Calculated properties

At the DD-PBE0 on HSE06 geometries level, Nb on Hf's site next to interstitial N in monoclinic HfO2 (space group P21/c) (charge +1, spin 1/2, about C1 symmetry, nucleus: O with 1 Nb at 1.98 Å and 2 Hf at 2.10 to 2.14 Å, 2.9 Å from the atom with the most spin) (remark: this charge is never the stable one) shows an isotropic part of the ¹⁷O hyperfine tensor of -3.91 MHz, an anisotropic part b of the ¹⁷O hyperfine interaction (A∥ = a_iso + 2b) of -2.63 MHz and a spin-up minus spin-down electron count in the atom's Voronoi cell of 0.011 electrons.